Simulation summary

crystal	symmetry	system	functional	remark	result
NbCu$_{2}$ (100)	I4/mmm	film 6.8 angstroms in thickness	r2SCAN+SOC	-	electronic density of states near the Fermi level (within about 0.2 eV) 0.791 states/eV per atom
Co2Pt2Ni3	C2/m	-	BEEF-vdW	-	electronic density of states near the Fermi level (within about 0.2 eV) 1.042 states/eV per atom; spin polarisation of the electronic states near the Fermi level -71.13 %; largest local magnetic moment (spin contribution) 1.798 μB
CrRh$_{5}$ (10$\bar{1}$0)	P$\bar{6}$2m	film 12.0 angstroms in thickness	DFT (PBEsol)	-	electronic density of states near the Fermi level (within about 0.2 eV) 1.461 states/eV per atom
PtCuAl	-	(110)-oriented film, around 8 angstroms thick, outermost copper swapped out for nickel	DFT (PBEsol)	doubtful	electronic density of states near the Fermi level (within about 0.2 eV) 0.612 states/eV per atom
Mg$_{3}$RhAg$_{2}$ (10$\bar{1}$0)	P$\bar{3}$m1	film 11.8 angstroms in thickness	r2SCAN+D3(BJ)-ATM	-	electronic density of states near the Fermi level (within about 0.2 eV) 0.369 states/eV per atom
TaRuCoZn	F-43m	(110) surface, 4.2 Å film	r2SCAN+rVV10	doubtful	electronic density of states near the Fermi level (within about 0.2 eV) 0.867 states/eV per atom
Sr$_{2}$NiGe$_{2}$ (010)	C2/m	film 8.6 angstroms in thickness	r2SCAN+SOC	-	electronic density of states near the Fermi level (within about 0.2 eV) 0.541 states/eV per atom
Ca2Zn3Ge	Pmc21	(010) surface, 7.7 Å film	vdW-DF2	doubtful	electronic density of states near the Fermi level (within about 0.2 eV) 0.588 states/eV per atom
Rh$_{3}$Pd	P4/mmm	-	HISS	-	electronic density of states near the Fermi level (within about 0.2 eV) 1.022 states/eV per atom; mean Fermi velocity ⟨v$_{F}$⟩ 4.804 10⁵ m/s
ScPdIn$_{2}$	C2/m	-	vdW-DF2	-	electronic density of states near the Fermi level (within about 0.2 eV) 0.643 states/eV per atom
La3PdZn	-	(110) film, about 10 Å thick (on the ordered crystal's own axes), with Nd for the outermost La	DFT (PBEsol)	-	electronic density of states near the Fermi level (within about 0.2 eV) 1.464 states/eV per atom; spin polarisation of the electronic states near the Fermi level 30.58 %; largest local magnetic moment (spin contribution) 3.514 μB
Ta$_{2}$WMo (110)	P4/mmm	film 4.5 angstroms in thickness	BEEF-vdW	-	electronic density of states near the Fermi level (within about 0.2 eV) 1.299 states/eV per atom
Mg$_{2}$Pd (101)	I4/mcm	film 6.3 angstroms in thickness	DFT (PBEsol)	doubtful	electronic density of states near the Fermi level (within about 0.2 eV) 0.434 states/eV per atom
Zn$_{4}$Al$_{3}$ (0001)	P6$_{3}$/m	film 4.6 angstroms in thickness	hybrid DFT (HSE06)	doubtful	electronic density of states near the Fermi level (within about 0.2 eV) 0.375 states/eV per atom
MgRhNiIn (110)	F$\bar{4}$3m	film 8.8 angstroms in thickness	DFT-LDA	-	electronic density of states near the Fermi level (within about 0.2 eV) 0.538 states/eV per atom
Nb$_{2}$CuZn$_{3}$ (10$\bar{1}$0)	P6$_{3}$/mmc	film 8.7 angstroms in thickness	hybrid DFT (HSE06)	-	electronic density of states near the Fermi level (within about 0.2 eV) 0.383 states/eV per atom
Cu$_{2}$SnTe$_{3}$ (010)	Imm2	film 12.9 angstroms in thickness	MS-B86bl	-	electronic density of states near the Fermi level (within about 0.2 eV) 0.081 states/eV per atom
RhPdNiAl	F-43m	-	DFT-LDA	-	electronic density of states near the Fermi level (within about 0.2 eV) 1.290 states/eV per atom; mean Fermi velocity ⟨v$_{F}$⟩ 1.474 10⁵ m/s; spin polarisation of the electronic states near the Fermi level -48.42 %; largest local magnetic moment (spin contribution) 0.434 μB
Ca$_{2}$LaCu (110)	P4mm	film 7.6 angstroms in thickness	r2SCAN+SOC	-	electronic density of states near the Fermi level (within about 0.2 eV) 1.146 states/eV per atom
Ti$_{4}$CN$_{3}$ (010)	P2/c	film 12.0 angstroms in thickness	r2SCAN+D3(BJ)	-	electronic density of states near the Fermi level (within about 0.2 eV) 0.385 states/eV per atom
UBiTe	P4/nmm	-	DFT (r2SCAN)	-	electronic density of states near the Fermi level (within about 0.2 eV) 0.761 states/eV per atom; spin polarisation of the electronic states near the Fermi level 69.30 %; largest local magnetic moment (spin contribution) 2.691 μB
ScCoFeGe$_{2}$ (100)	I$\bar{4}$m2	film 3.9 angstroms in thickness	DFT (PBEsol)	-	electronic density of states near the Fermi level (within about 0.2 eV) 0.796 states/eV per atom; spin polarisation of the electronic states near the Fermi level -12.97 %; largest local magnetic moment (spin contribution) 1.850 μB
NaCrF$_{6}$ (001)	Fm$\bar{3}$m	film 12.2 angstroms in thickness	DFT-LDA	-	electronic density of states near the Fermi level (within about 0.2 eV) 0.953 states/eV per atom; spin polarisation of the electronic states near the Fermi level 100 %; largest local magnetic moment (spin contribution) 0.974 μB
Mn$_{3}$Fe$_{2}$Co$_{2}$ (11$\bar{2}$0)	R3m	film 4.8 angstroms in thickness	DFT (PBEsol)	doubtful	electronic density of states near the Fermi level (within about 0.2 eV) 1.304 states/eV per atom; spin polarisation of the electronic states near the Fermi level -4.55 %; largest local magnetic moment (spin contribution) 3.317 μB
MgScNi	Cmcm	-	r2SCAN+rVV10	-	electronic density of states near the Fermi level (within about 0.2 eV) 0.605 states/eV per atom
UCuGe (11$\bar{2}$0)	P$\bar{6}$m2	film 6.1 angstroms in thickness	DFT (PBEsol)	-	electronic density of states near the Fermi level (within about 0.2 eV) 2.423 states/eV per atom; spin polarisation of the electronic states near the Fermi level 77.63 %; largest local magnetic moment (spin contribution) 2.212 μB
Au8Sn	I4/mmm	(001) surface, 8.2 Å film	hybrid DFT (HSE06)	doubtful	electronic density of states near the Fermi level (within about 0.2 eV) 0.189 states/eV per atom
Au$_{4}$Cu$_{2}$Zn$_{3}$ (010)	C2/m	film 7.6 angstroms in thickness	DFT (PBEsol)	doubtful	electronic density of states near the Fermi level (within about 0.2 eV) 0.336 states/eV per atom
FePt$_{2}$Ni$_{2}$ (11$\bar{2}$0)	R3m	film 6.6 angstroms in thickness	DFT (PBEsol)	-	electronic density of states near the Fermi level (within about 0.2 eV) 1.330 states/eV per atom; spin polarisation of the electronic states near the Fermi level -54.42 %; largest local magnetic moment (spin contribution) 3.050 μB
Ba2CuO4	I4/mmm	(001) surface, 19.1 Å film	hybrid DFT (HSE06)	-	electronic density of states near the Fermi level (within about 0.2 eV) 0.123 states/eV per atom
TaPt4	I4/m	(110) surface, 13.3 Å film	r2SCAN+SOC	-	electronic density of states near the Fermi level (within about 0.2 eV) 0.869 states/eV per atom
Sc$_{4}$PtNi$_{2}$Au	R$\bar{3}$m	-	DFT (PBEsol)	-	electronic density of states near the Fermi level (within about 0.2 eV) 0.672 states/eV per atom